Computed values

WRh3 [P63/mmc], (10-10) surface, 9.4 Å film
functional: r2SCAN+SOC
theoretical band gap: 0.00 eV

CdZn<sub>4</sub>O<sub>5</sub> (100) surface [I-4], 14.7 Å film
functional: HSE03
theoretical smallest direct gap: 1.882 eV

SrCaNCl [R3m]
functional: revTPSS
mean electron mass: 0.58 electron masses

CaCuO2 [P4/mmm], Sn substituting for Cu, 8.33% Sn
functional: r2SCAN+SOC
density of states within about 0.4 eV of the Fermi level: 0.142 states/eV per atom

Ca<sub>6</sub>ZnAl [C2/m], neutral vacant aluminum site (Va<sub>Al</sub>), 32-atom cell
functional: DFT (PBEsol)
density of states within about 0.4 eV of the Fermi level: 0.951 states/eV per atom

MgTi<sub>2</sub>Nb (110) surface [P4/mmm], 9.3 Å film
functional: HSE06 hybrid DFT
work function: 4.25 eV

WTi<sub>3</sub>O<sub>8</sub> [P2/m], neutral antisite tungsten on the titanium sublattice (W<sub>Ti</sub>) (site 1 of 2), 24-atom cell
functional: r2SCAN meta-GGA
remark: doubtful: the cells may differ in a second way, such as a distortion that only some of them made, so their differences needn't come from the stated change
density of states within about 0.4 eV of the Fermi level: 0.367 states/eV per atom

CoAu<sub>3</sub>Al<sub>6</sub> (11-20) surface [P3m1], 4.2 Å film
functional: BEEF-vdW
work function: 4.71 eV

SrCaTe<sub>4</sub> [P4/nbm], neutral vacant strontium site (Va<sub>Sr</sub>), 24-atom cell, from the pure elements
functional: PET-OMat-S (machine-learned potential)
defect formation energy: 4.29 eV

Y<sub>3</sub>In<sub>4</sub> [R-3], neutral vacant indium site (Va<sub>In</sub>) (8-fold site), 28-atom cell, Y-rich
functional: MACE-MPA-0 (machine-learned potential)
defect formation energy: 0.24 eV

Y<sub>3</sub>PdNiCuAl<sub>3</sub> [P3], neutral nickel self-interstitial (Ni<sub>i</sub>), 27-atom cell
functional: OFR2
density of states within about 0.4 eV of the Fermi level: 0.641 states/eV per atom

WRhNi<sub>6</sub> (100) surface [I4/mmm], 7.3 Å film
functional: DFT (PBEsol)
work function: 4.94 eV

Rb<sub>4</sub>HfTe<sub>4</sub> [I-42m]
functional: DFT (PBEsol)
lowest optical phonon at the zone centre (negative if imaginary): 31.21 cm⁻¹

Au<sub>2</sub>AgZn [P4/mmm]
functional: BEEF-vdW
density of states within about 0.2 eV of the Fermi level: 0.271 states/eV per atom
mean Fermi velocity: 10.64 10⁵ m/s

LaPtRhGe2 [P4/nmm], (100) surface, 4.3 Å film
functional: DFT (PBEsol)
theoretical band gap: 0.00 eV

TaNi<sub>2</sub>Ga (110) surface [Fm-3m], 8.4 Å film
functional: r2SCAN+rVV10
surface energy: 2.39 J/m²